{"compound": "gaseous Cr(CO)4(PF3)", "system": "name: tetracarbonyl(trifluorophosphine)chromium", "method": "binary-encounter-Bethe (BEB) theory on G0W0 levels//ωB97X-D3(BJ)", "remark": "not checked against measurements", "ionization rate constant Kiz for Maxwellian electrons at Te = 2 eV [m³/s]": 5.7e-16, "ionization rate constant Kiz for Maxwellian electrons at Te = 3 eV [m³/s]": 3.6e-15, "ionization rate constant Kiz for Maxwellian electrons at Te = 5 eV [m³/s]": 2.2e-14, "ionization rate constant Kiz for Maxwellian electrons at Te = 10 eV [m³/s]": 1.2e-13}
{"compound": "carbon", "space_group": "Fd-3m", "system": "nitrogen–vacancy centre (V_C–N_C), total spin moment of 0 μB in the +1 charge state and 1 μB in the 0 charge state", "method": "r²SCAN", "remark": "may be a broken-symmetry spin state; this method missed its lab check", "(0/+) charge transition level above the VBM [eV]": 0.46, "(0/+) charge transition level below the CBM [eV]": 3.90}
{"compound": "(111)-oriented boron phosphide surface", "space_group": "F-43m", "system": "18.3 Å slab, cut between atomic planes 1.96 Å apart, with B outermost on one side and P on the other, reconstructed in a cell of 3.21 × 5.55 Å, on the side cut with B outermost, for the B atom 0.17 Å below the outermost atom", "method": "r²SCAN", "remark": "may depend on the slab's thickness", "net Bader charge [e]": 0.51, "minimum B-P distance [angstrom]": 1.881}
{"compound": "Pca2_1 Hf0.5Zr0.5O2 (001) slab in vacuum (6 cation layers)", "system": "polar c axis, alternate Hf and Zr layers, 1 × 2 in-plane cell, OH⁻/H⁺ passivation (2 of each, OH⁻ on the positive face, H⁺ on the negative face), 2 Lu-for-Hf substitution and 1 O vacancy per 53 Å² cell, dopants in the middle of the film", "method": "r2SCAN on r2SCAN+rVV10 geometries", "remark": "not checked against measurements; includes a rearrangement of a face", "E_sol(Lu), bixbyite Lu2O3 consumed, monoclinic HfO2 released [eV per Lu]": -0.060}
{"compound": "gallium phosphide", "space_group": "F-43m", "system": "As_Ga substitutional defect at a 90° Shockley partial with P core, Burgers vector 1/6⟨112⟩, line along ⟨110⟩, glide plane (111), core structure: glide set, with the double-period reconstruction, one defect per 15.4 Å of line", "method": "r²SCAN", "dNN(As) at the dislocation core, q = -2 [angstrom]": 2.29, "net atomic charge of As at the dislocation core from Löwdin population analysis, charge state -2 [e]": 0.25, "distance of the lowest-energy site from the dislocation core centre, charge state -2 [angstrom]": 0.8, "excess Voronoi volume of its most stable site in the clean dislocation core, for charge state -2 [%]": 4.0}
{"compound": "gaseous TeO2", "system": "name: tellurium dioxide", "method": "G0W0@ωB97X-D3(BJ)//ωB97X-D3(BJ)", "remark": "not checked against measurements", "electron binding energy of occupied level 2, numbered downward from the highest with degenerate levels taken together [eV]": 11.3, "electron binding energy of occupied level 3, numbered downward from the highest with degenerate levels taken together [eV]": 13.4, "electron binding energy of occupied level 4, numbered downward from the highest with degenerate levels taken together [eV]": 13.7, "electron binding energy of occupied level 5, numbered downward from the highest with degenerate levels taken together [eV]": 13.8, "electron binding energy of occupied level 6, numbered downward from the highest with degenerate levels taken together [eV]": 19.3, "electron binding energy of occupied level 7, numbered downward from the highest with degenerate levels taken together [eV]": 28.7}
{"compound": "amorphous gallium zinc oxide with an atomic Ga:Zn ratio of 1:1", "system": "Ga atom (bonded to 4 O; 3.44 Å from the defect) at interstitial H (charge -1; as H on metal; nearest metals Ga at 1.5 Å, Zn at 2.1 Å, Ga at 2.7 Å, Zn at 2.9 Å and Ga at 3.1 Å)", "method": "LAK on r2SCAN geometries", "remark": "such values missed their lab check; a learned potential made the glass; usually not the lowest form at this charge", "⁷¹Ga quadrupole coupling constant (C_Q) [MHz]": 13.4}
{"compound": "a-Ga2O3", "system": "reaction Ga-O + HBr → Ga-Br + H-O of one molecule with one Ga-O bond, local geometry of one site picked for low-energy transition and final states: 1.79 Å bond from the attacked Ga (4 O ligands) to the leaving O (bound to 2 Ga, 103° apart)", "method": "PBE0-D3(BJ) on r2SCAN+rVV10 geometries", "remark": "the same calculation in r2SCAN+rVV10 missed its lab check on reaction energies; a learned potential made the glass; other bonds change too; the search is unsure in glasses with a metal; the molecule falls apart with no barrier; the attacked bond doesn't fully break", "reaction energy ΔE referenced to the isolated molecule and the bare glass, negative if favorable [eV]": -1.72}